Simulation summary

The Vac_{Cu}^0 defect (9-fold site) in hexagonal Cu4Hf3Ge2 (#189) (27-atom supercell, referenced to the pure elements) was studied in MACE-MPA-0 (machine-learned potential), where its defect formation energy equals 1.2 eV.
Within r2SCAN+rVV10, a sheet of Ga2TeSe (R3m) (2 layers) (remark: doubtful) is found to have an IP of 5.7 eV.
Within r2SCAN, monoclinic Al5Ga3Sb3As5 (#8) is found to have an average bond length from Sb to its 4 closest atoms of 2.619 angstrom and an average bond length from As to its 4 closest atoms of 2.493 angstrom.
a (11-20)-oriented hexagonal ordered Hf0.5Zr0.5 surface (#187) (film 9.5 angstroms in thickness) was studied in PBEsol, where its vacuum work function equals 3.2 eV.
Within PBE+D3(BJ), Bi2SSeTe (R3m) is found to have an atomic volume of 29 Å^3/atom.
orthorhombic FeMn3NbTi (#36) was studied in LDA, where its average DOS within approximately ±0.4 eV of the Fermi level equals 1.381 states/eV per atom and its energy relative to the composition-weighted average of TiNbFe4 and TiNbMn4 in their P63mc forms equals -1.149 meV atom⁻¹.
CaMgCr4O8 (F-43m) was studied in PBEsol (remark: not the ground state), where its average electron effective mass equals 1.01 m0.
Within r2SCAN, monoclinic ordered Ga0.4In0.6As (#8) is found to have an a of 7.273 angstrom, a cell parameter along the b axis of 4.201 angstrom and a unit-cell parameter c of 17.31 angstrom.
a (11-20)-oriented rhombohedral ordered AgCl0.5Br0.5 surface (#166) (film 7.9 angstroms in thickness) was studied in PET-MAD-S 1.6 (machine-learned potential), where its surface formation energy equals 0.3 J/m^2.
A neutral S-on-Te antisite in Si2TeS3 (C2) (36-atom cell, from the pure elements) was studied in PBE, where its defect formation energy equals -0.9 eV.
Within r2SCAN, tetragonal ordered Si0.5Ge0.5 (#119) is found to have an a of 3.925 angstrom and a unit-cell parameter c of 16.64 angstrom.
The Vac_{Ge}^0 defect (site 3 of 7) in trigonal ordered Ge0.875Sn0.125 (#156) (32-site supercell, μ_Ge at the Ge-rich limit) was studied in PBE (remark: doubtful: it includes the strain energy of another functional's geometry), where its defect formation energy equals 0.8 eV.
Within PBEsol, Au2Ni3Sn2 (C2/m) (remark: doubtful: it includes the strain energy of another functional's geometry) is found to have an E_form of 0.0 eV per atom.
Within PET-OMAD-S (machine-learned potential), a (10-10)-oriented trigonal Zr3CN2 surface (#164) (film 8.5 angstroms in thickness) is found to have a surface formation energy of 3.0 J/m^2.
Within PBEsol, cubic Al (aluminum) (#225) (remark: doubtful) is found to have an average DOS within approximately ±0.4 eV of the Fermi level of 0.373 states/eV per atom.
Within LDA, the S_{As} defect in trigonal GaInAsSb (#156) (1-in-9 replacement) is found to have a substitution energy of 0.0 eV.
Within PBE, a (11-20)-oriented rhombohedral In2CS surface (#160) (film 7.7 angstroms in thickness) is found to have a theoretical bandgap energy of 0.5 eV.
Within PBE, cubic Bi4Pt4GdLa3 (#215) is found to have an atomic volume of 28 Å^3/atom.
Within PBEsol, Zn substituting for Al (next to 8 Al and 4 Cu) in Al2Cu (P2/m) (1 in 24) is found to have an average DOS within approximately ±0.4 eV of the Fermi level of 0.315 states/eV per atom.
a (11-20)-oriented hexagonal BeZrSi surface (#194) (film 5.6 angstroms in thickness) was studied in PBE, where its surface formation energy equals 2.3 J/m^2.
a (11-20)-oriented rhombohedral Al2Fe4NbTa surface (#166) (film 6.3 angstroms in thickness) was studied in PBE (remark: doubtful), where its theoretical bandgap energy equals 0.0 eV.
The (11-20) surface of Mg3ZnO4 (R-3m) (4.5 Å film) was studied in SevenNet-0 (machine-learned potential), where its surface formation energy equals 2.1 J/m^2.
Within PBE, rhombohedral RuAl (#166) is found to have an a of 4.248 angstrom, a unit-cell parameter c of 5.199 angstrom, a ρ of 7.849 g/cc, a mean NN distance of 2.600 angstrom and an average bond length from Al to its 8 closest atoms of 2.601 angstrom. When RuAl (CsCl type (B2), Pm-3m) is measured, the density is 7.87 g/cm³ (theoretical density).
VSnSe4 (P2/m) was studied in optB88-vdW, where its average DOS within approximately ±0.2 eV of the Fermi level equals 0.572 states/eV per atom, its spin polarization near the Fermi level equals 42.16 % and its maximum site-projected spin moment equals 0.823 μ_B.
The Ag_{Ti} defect in monoclinic TiSi2O6 (#5) (1-in-4 replacement) was studied in PBE+U, where its net spin magnetisation per cell equals 1 μ_B and its maximum site-projected spin moment equals 0.153 μ_B.
Within HSE06@PBE, a free-standing 2D crystal of hexagonal MoSeTe (#186) (3L) (remark: doubtful: the step to a band edge, which was taken from another method's bands, may not hold here) is found to have an IP of 5.6 eV.
Within r2SCAN+D3(BJ)-ATM, the Vac_{Ti}^0 defect in tetragonal TiZr2HfO8 (#82) (48-atom supercell, referenced to the pure elements) is found to have a defect formation energy of 15.8 eV.
Within PBEsol+D3(BJ), a free-standing 2D crystal of BP (boron phosphide) is found to have an IP of 5.2 eV.
Within PET-MAD-S 1.6+D3(BJ) (machine-learned potential), the Ag_{Hg} defect in monoclinic ZnHg2Te3 (#5) (1-in-8 replacement) is found to have a substitution energy of 0.4 eV.
tetragonal MoGeSi (#107) was studied in PBEsol, where its average DOS within approximately ±0.4 eV of the Fermi level equals 0.178 states/eV per atom.
The (11-20) surface of Al2NP (P3m1) (7.0 Å film) was studied in LDA, where its IP equals 5.4 eV.
Within r2SCAN, a (010)-oriented monoclinic ZnNa6Ge2 surface (#12) (film 7.8 angstroms in thickness) is found to have a surface formation energy of 0.5 J/m^2.